Simulation summary

Compound & Symmetry & System & Theory & Remark & Result \\
\hline
gaseous VPhCl2 & - & name: dichloro(phenyl)vanadium & ωB97M-V//ωB97X-D3(BJ) & not checked against measurements & first adiabatic ionization energy (cation relaxes to a rearranged structure) 8.12 eV \\
β-Si3N4(0001) with 6.0 OH and 6.0 NH per nm² & - & recoil ejection of H from the surface, kick along the outward normal to the H atom, which has 1 H-N bond to the surface and lies 0.69 Å below the highest atom, 1.50 nm² cell at 0 K, one trajectory after a recoil of 5.403 eV & r2SCAN molecular dynamics & - & normal translational energy En of H at time 1.77 fs 3.70 eV; normal translational energy En of H at time 4.14 fs 1.41 eV; normal translational energy En of H at time 8.88 fs 0.30 eV; normal translational energy En of H at time 15.84 fs 0.22 eV; normal translational energy En of H at time 24.07 fs 0.25 eV; normal translational energy En of H at time 31.26 fs 0.24 eV \\
bulk AlAs (F-43m) in which Ge substitutes for 6.25% of the As (N_Ge = 1.4×10²¹ cm⁻³) & - & periodic dopants in the neutral charge state, lattice vectors of the r2SCAN-relaxed undoped host, spin-orbit effects omitted & LAK on r2SCAN geometries & the same calculation in HSE06 missed its lab check & conductivity effective mass of the undoped host with the same number of holes in the rigid-band model 0.593 m_0; unscreened ħω_p (undoped host, rigid bands, same hole concentration) 1.78 eV \\
Al3Ir & P63/mmc & unsupported (10-10) film with a thickness of 1.94 nm, made, 16 atomic layers, symmetric Al termination & PBEsol on rescaled r2SCAN geometries & not checked against measurements; partly reconstructed from the ideal cut & energy per atom relative to the bulk crystal at 0 K (excess atoms referenced to Al metal) 0.145 eV atom⁻¹; excess energy per unit nominal surface area at 0 K with metallic aluminum as the reference for surplus atoms 1.48 J/m² \\
Pt2Al3 & P-3m1 & interstitial N next to a vacancy of Al, vacancy on the 1a Al site & RPBE & not checked against measurements; a lower pair with a displaced host atom isn't counted; only metastable, as the same atoms are lower as a pair & formation energy above that of the most favorable N site, at the Pt-rich extreme where the formation energy of a native defect falls to zero 0.59 eV; formation energy above that of the most favorable N site, at the Al-rich extreme where the formation energy of a native defect falls to zero 3.96 eV; ΔEf relative to the most stable N site (midpoint chemical potentials) 2.00 eV \\
amorphous Ta2O5 surface with OH at an areal density of 4.7 nm⁻² & - & Al atom (in C4H10AlO; bonded to O and C, and to 2 O of the surface) of the adsorbed product of the step O-H* + AlMe2(OiPr) → O-AlMe(OiPr)* + CH4, surface coverage 0.79 nm⁻² & HSE06 ΔSCF on r2SCAN+rVV10 geometries & its lab check passed, but had no case like this; one small patch, and a learned potential made the glass; the surface is metastable, as it has a lower form; its calibration, in a metal, may not carry over; the product may have lower forms & Al 2p3/2 binding energy (referenced to the vacuum level of the adsorbate-free surface, calibrated to one measured line) 78.20 eV \\
C2/m β-Ga2O3 as a free-standing (100) film of 6 cation layers & - & indexed on a 12.2 × 3.0 × 5.8 Å cell, 2×1 cell, bare, doped with 2 N for O and 1 O vacancy per 35 Å² cell, dopants in the second cation layer & one-shot HSE06 on r2SCAN+rVV10 orbitals and geometries & not checked against measurements; the k-mesh can miss a band edge & ionisation potential of the dopant-side surface 6.60 eV; E_vac − E_VBM at the far surface 7.79 eV; EEA at the dopant-side face 3.69 eV; electron affinity Eea of the film face away from the dopants 4.87 eV; calculated Eg (counting any surface states) 2.92 eV \\
a free-standing (001) film of 6 cation layers cut from monoclinic (P21/c) HfO2 & - & 2×1 cell, bare, doped with 1 Y for Hf and 1 interstitial H per 53 Å² cell, dopants in the middle layers & r2SCAN+rVV10 & not checked against measurements & dissolution energy of bixbyite Y2O3 and H2O in the host, releasing monoclinic HfO2 0.231 eV per Y; magnitude of the doping-induced change in the vacuum-level step 0.28 eV \\